Q: What does B3LYP-D4/C-PCM give for the fourth transition state in the aqueous cleavage of the Si-N bond of Si(NH2)(OH)2-NHSiH3 (a cluster model of silicon nitride) by HF with H3PO4 (3 further explicit waters, etchant at 1 mol/L, its parts already together, associative path; at this point: 3 H transfers)?
A: The silicon–nitrogen separation along the bond to the leaving group is 1.946 Å and the unsigned wavenumber of the imaginary mode is 554 cm⁻¹.

Task: estimate the ωB97X-D3(BJ) result for the product complex of the gas-phase ligand exchange Al(N(CH3)2)3 + Si2H6 → AlH(N(CH3)2)2 + CH3N(CH3)SiH2SiH3 (singlet).
Answer: d(Si–N) for the bond formed by the reaction 1.80 Å and Mayer bond index of the Si-N bond that the reaction creates 0.89